First-principles data

1. gaseous IO2, name: iodine dioxide: ωB97M-V without VV10//ωB97X-D3(BJ) dipole moment μ 3.93 D
2. NiF2 adsorbed on Ni/Si-terminated NiSi(111): rev-vdW-DF2 (remark: some starts fell apart, so it may be short-lived) minimum adsorbate–surface Ni–Si distance 2.12 Å, minimum Ni(ads)-Ni(surf) bond distance 2.52 Å, minimum adsorbate–surface F–Si distance 1.69 Å, length of the longest Ni-F bond within the adsorbed species 2.21 Å
3. SiO2(101) (α-cristobalite, single SiOH: 4.9 nm⁻²), C atom (in C9H17HfN2O3; bonded to H and 2 C; C-C 1.34 to 1.48 Å) of the adsorbed product of the step O-Hf(C5H5)(NMe2)2* + O3 → O-Hf(NMe2)2(C5H5O3)* (earlier: HfCp(NMe2)3 binds at O-H and loses NMe2 as HNMe2), coverage = 0.61/nm2: r2SCAN+rVV10 (remark: the product may have lower forms) carbon–hydrogen bond length 1.09 Å, height z (z = 0 at the top heavy atom of the adsorbate-free surface) 2.8 Å
4. amidine formation on Ru(0001) via Me-amd(ad) + CH3CH2OH(ad) → HMe-amd(ad) + CH3CH2O(ad), HMe-amd: N,N'-dimethylacetamidine, Me-amd: N,N'-dimethylacetamidinate: r2SCAN+rVV10//rev-vdW-DF2 (remark: not checked against measurements) ΔE_r (each adsorbed species calculated separately) -0.43 eV
5. gas-phase reaction AlH2(NEtMe) → AlH3 + MeN=CHMe: transition-state theory on ωB97M(2)//PBE0-D3(BJ) (remark: not checked against measurements; the saddle lies below the separated products) log10 k_uni (s⁻¹) in the high-pressure limit at 200 °C -3.6, log10 k_uni (s⁻¹) in the high-pressure limit at 300 °C -0.7, log10 k_uni (s⁻¹) in the high-pressure limit at 400 °C 1.4
6. Co interstitial in a-TiO2, net charge +2, mean of per-cell minimum-energy sites: r2SCAN meta-GGA (remark: this method missed its lab check; a learned potential made the glass) shortest interatomic distance from Co 1.98 Å
7. first intermediate in the aqueous cleavage of the Si-Si bond of SiH2-Si on an edge of a ten-atom cage cut from silicon and capped with H, as on a (100) face (a cluster model of silicon) by HF2⁻, 3 further explicit waters, etchant at 1 mol/L, associative path; at this point: adduct: B3LYP-D4/C-PCM Si–Si_LG distance (LG: leaving group) 2.500 Å, internuclear separation R(Si–F) of the new bond 1.863 Å, angle θ between the newly formed bond and the bond to the leaving group (LG) 173 °
8. ZrO2(-111) (monoclinic, fluorinated surface, 18.0 F/nm²), ligand transfer F* + Hacac → acac* + HF, which hands acac to a top Zr atom (originally bonded to 5 F and 3 O), 1.33 nm² surface cell: HSE06-D3(BJ)//r2SCAN+rVV10 (remark: not checked against measurements; the starting site has a lower form; the surface is metastable, as it has a lower form) E_ads of the reactant prior to reaction (more negative = stronger binding) -1.39 eV, energy of the separated products relative to the separated reactants, in the most stable surface configuration found -0.55 eV
9. [NbO(H3SiO4)(OH)3(H2O)]⁻(aq), distorted octahedral, singlet, ligand bound by 1 O, protonated at O ×3; ligand, in any protonation state: silicate: B3LYP-D4/C-PCM with no outer waters bond length between Nb and the ligand O atom 2.025 Å, Nb–oxo bond length 1.745 Å, shortest Nb–OH bond length 1.984 Å, d_max(Nb–OH) 2.065 Å, Nb–O(water) bond distance 2.584 Å
10. a-InGaZnO (In:Ga:Zn = 1:1:4), O atom (bonded to 1 Ga and 2 Zn; 2.56 Å from the defect) at interstitial H (charge +1; as a hydroxyl; nearest metals Zn at 2.3 Å, Zn at 2.5 Å, Zn at 2.5 Å, In at 2.6 Å and Ga at 2.7 Å): LAK on r2SCAN geometries (remark: such values missed their lab check; a learned potential made the glass) C_Q(¹⁷O) 4.95 MHz
11. Si2N2O [Cmc21], Ni on Si's site, in its lowest form at each charge: HSE06 hybrid DFT (remark: not checked against measurements) double acceptor level (2-/1-) above E_v 3.36 eV, d(E_T − E_V)/dp, -1/-2 level 31 meV/GPa, shift per unit pressure of the (-1/-2) trap depth measured from the conduction band edge, E_C − E_T 27 meV/GPa
12. reaction Cu(CF3C(O)CC(CF3)O)* → Cu* + CF3C(O)CC(CF3)O* on Al-terminated θ-CuAl2(001): harmonic transition-state theory on r2SCAN+rVV10//rev-vdW-DF2 (remark: the same calculation in rev-vdW-DF2 missed its lab check on barriers) log₁₀ of the forward rate constant k_f (s⁻¹) at 200 °C 7.1, log₁₀ of the forward rate constant k_f (s⁻¹) at 300 °C 8.1, log₁₀ of the forward rate constant k_f (s⁻¹) at 400 °C 8.7
13. Sn/Cu(111) surface alloy with 0.25 ML Sn in the top layer: r2SCAN+rVV10 (remark: the added element's arrangement is assumed) WF 4.60 eV
14. clean TiN(100) surface, Hf atom (in Cl3Hf; bonded to 3 Cl, and to N of the surface) of the adsorbed product of the step HfCl4 → HfCl3* + Cl*, coverage = 0.86/nm2: PBEsol ΔSCF on r2SCAN+rVV10 geometries (remark: its lab check passed, but had no case like this; the program warned about the relaxation's electronic state; its calibration, in a metal, may not carry over; the product may have lower forms; less sure for a transition metal in a compound) binding energy of the Hf 4f7/2 photoemission line (zero at the Fermi level, calibrated using one measured line) 15.72 eV
15. reaction Ir(MeCp)(cod)(g) + 14 HCOOH(g) → Ir(s) + 28 CO(g) + 47/2 H2(g), cod: 1,5-cyclooctadiene: ωB97M-V with measured sublimation enthalpies (remark: this method missed its lab check) enthalpy change of the reaction at 298 K 22.46 eV
16. *SiH3F → *SiH2F + *H over Mo(321): r2SCAN+rVV10//rev-vdW-DF2 (remark: the same calculation in rev-vdW-DF2 missed its lab check; it probably has a faster way to split) forward barrier E_a,fwd, referenced to the adsorbed reactant 0.01 eV, saddle-point energy with respect to the gaseous reactant -2.68 eV
17. amorphous InGaZnO4 of low density (4.75 g/cm³), O atom (bonded to 1 In, 1 Ga and 2 Zn; 3.35 Å from the defect) at an O vacancy (charge 0; the missing O was bonded to 2 In and 1 Zn; nearest metals In at 1.8 Å, Zn at 2.2 Å, In at 2.5 Å, Ga at 3.3 Å and In at 3.6 Å): r2SCAN meta-GGA (remark: such values missed their lab check; a learned potential made the glass; includes a lasting rearrangement of the glass) C_Q(¹⁷O) 2.14 MHz, EFG asymmetry parameter η 0.86
18. a-InGaZnO (In:Ga:Zn = 4:2:3), O atom (bonded to 2 In, 1 Ga and 1 Zn; 3.57 Å from the defect) at interstitial H (charge -1; as a hydroxyl; nearest metals In at 2.4 Å, In at 2.5 Å, Ga at 2.9 Å, Ga at 2.9 Å and In at 3.1 Å): HSE06 on r2SCAN geometries (remark: such values missed their lab check; a learned potential made the glass; it may ionize in a larger cell; metals trap two of the electrons, and in HSE06 such forms are almost never as stable as charge +1; includes a lasting rearrangement of the glass) C_Q(¹⁷O) 3.43 MHz
19. wurtzite Al0.67Sc0.33N co-doped with Ti on 8.33% of cation sites and C on 8.33% of anion sites, fully relaxed, single Al28Sc16Ti4C4N44 SQS: DFT (PBEsol) piezoelectrically stiffened longitudinal sound velocity along the c axis 8.06 km s⁻¹
20. adsorbed cyclo[CH2CH2CH2CHCH] on the Si-terminated PtSi(011) surface (axes b < a < c): rev-vdW-DF2 minimum adsorbate–surface C–Si distance 1.94 Å, length of the longest C-C bond within the adsorbed species 1.59 Å
21. bond cleavage in Ta(NH)Cl3* yielding Ta(NH)Cl2* + Cl* on ε-TaN(10-11) terminated by N atoms: RPBE//rev-vdW-DF2 (remark: this method puts whole depositions too far uphill) ΔE_r (each adsorbed species calculated separately) -0.84 eV
22. CHOH adsorbed on Si-terminated tetragonal WSi2(112): RPBE//rev-vdW-DF2 (remark: the same calculation in rev-vdW-DF2 missed its lab check; the surface itself rearranges) reaction energy to form it from the gases CH4, H2O and H2 1.92 eV
23. a free-standing (010) film of 6 cation layers cut from antipolar orthorhombic (Pbca) HfO2, indexed on a 10.0 × 5.2 × 5.0 Å cell, at +1.5% biaxial strain, bare: r2SCAN+rVV10 (remark: not checked against measurements) layer-averaged bond length for cation layer 1 (layer 1 outermost, both faces averaged) 2.039 Å, layer-averaged bond length for cation layer 2 (layer 1 outermost, both faces averaged) 2.123 Å, layer-averaged bond length for cation layer 3 (layer 1 outermost, both faces averaged) 2.138 Å
24. perovskite SrTiO3:La,Al (1 La_Sr + 1 Al_Ti per 4 f.u.), lowest arrangement found, (001) film clamped to the lattice of SrRuO3, space group P1, pseudocubic axes a ≤ b: r2SCAN+rVV10 (remark: not checked against measurements; for one orientation of the dopants; omits the quantum motion that keeps real SrTiO3 non-polar; includes local shifts around the defects) site-averaged Ti polar displacement δ_a 0.030 Å, mean Ti polar displacement along the b axis 0.006 Å, average c-axis polar displacement of titanium atoms 0.007 Å
25. a-InGaZnO (In:Ga:Zn = 10:1:1), In atom (neighbours O at 2.08, 2.14, 2.26 and 2.26 Å; H at 1.76 Å; nearest metal In at 3.26 Å; 1.76 Å from the defect) at interstitial H (charge -1; as H on metal; nearest metals In at 1.8 Å, In at 2.1 Å, Ga at 2.9 Å, In at 3.6 Å and In at 3.7 Å): r2SCAN meta-GGA (remark: not checked against measurements; a learned potential made the glass; usually not the lowest form at this charge; without the cell's charged background, about 0.2 eV higher per unit of positive charge; with the core hole its sign may differ) initial-state In 1s core-level shift (CLS) from the mean In binding energy in the defect-free film 0.36 eV, In 1s binding energy shift without final-state effects, relative to the same atom in the absence of the defect 0.18 eV
26. ZrSiO4 [I41/amd], Nb on Si's site: HSE06 hybrid DFT (remark: less sure for a partly filled d or f shell; the host's gap may be too narrow; this method missed its lab check) donor level (0/1+) above E_v 4.76 eV, donor level (0/1+) below E_c 1.69 eV, acceptor level (1-/0) above E_v 5.59 eV, acceptor level (1-/0) below E_c 0.86 eV
27. diamond cubic silicon [#227], Zn–Zn complex (Zn_Si–Zn_Si), -1 charge state, S = 1/2, approximate C2h symmetry: r2SCAN on HSE06 geometries (remark: probably depends on the cell's size) total net spin on silicon atoms 0.89 electrons, total net spin on zinc atoms 0.11 electrons
28. rutile (titanium dioxide), Al–vacancy complex (Al_Ti–V_O), charge 0, spin 1/2, about C1 symmetry, nucleus: Al with 5 O at 1.76 to 1.95 Å, part of the defect, 2.87 Å from the atom with the most spin: HSE06 hybrid DFT (remark: the isotropic part lacks core polarization) isotropic ²⁷Al HFCC 22.5 MHz, axial hyperfine coupling constant b of ²⁷Al with A∥ = a + 2b 0.57 MHz
29. ZrO2 in the polar orthorhombic Pca2₁ phase with La on 6.25% of the cation sublattice, layered by filling adjacent cation planes ⊥ b in turn, and charge-compensating vacancies on 1.56% of O sites, uniform P → −P switching, polar ↔ spacer layer conversion, unstressed Zr30La2O63 cell: r2SCAN meta-GGA (remark: not checked against measurements) activation barrier for ferroelectric switching 42.7 meV per formula unit, reaction energy of polarization switching, E_final − E_initial, without dopant rearrangement 15.5 meV per formula unit, spontaneous polarization P_s (half the switched charge along c) 44.1 μC cm⁻²
30. SiBrCl3 adsorbate on the silicon-terminated (111) face of TiSi2 in the C54 structure: r2SCAN+rVV10//rev-vdW-DF2 (remark: the same calculation in rev-vdW-DF2 missed its lab check on binding energies) harmonic ΔG_ads at 200 °C, 10 Pa 0.84 eV, harmonic ΔG_ads at 300 °C, 10 Pa 1.09 eV, harmonic ΔG_ads at 400 °C, 10 Pa 1.33 eV
31. aqueous cleavage of the Si-O bond of Si(OH)-O at a corner of the cage Si4O6, whose other corners bear H (a cluster model of SiO2) by OH⁻, 3 additional explicit water molecules, 1 M etchant, associative mechanism: LC-ωPBE-D3(BJ)/SMD//B3LYP-D4 (remark: this method missed its lab check; the change with temperature is unreliable) log10 of the Eyring rate constant per bond (s⁻¹) at 80 °C and 1 M etchant 3.3
32. the reactant complex of the gas-phase ligand exchange RhH(CO)4 + AlCl3 → RhCl(CO)4 + AlHCl2, singlet: PBE0-D3(BJ)//ωB97X-D3(BJ) (remark: not checked against measurements) H(298 K) − ΣH(free reactants, 298 K) -60.1 kJ mol⁻¹